Calculated properties

low-density a-InGaZnO₄ model with ρ = 5.53 g·cm⁻³, In atom (bonded to 5 O; 2.87 Å from the defect) at an O vacancy (charge +2; the missing O was bonded to 2 In and 1 Zn; nearest metals Zn at 2.8 Å, In at 2.9 Å, Zn at 3.2 Å, In at 3.3 Å and Ga at 3.6 Å); r2SCAN (remark: such values missed their lab check, which had only other elements; a learned potential made the glass); ¹¹⁵In quadrupolar coupling constant C_Q 367 MHz; η (EFG) 0.17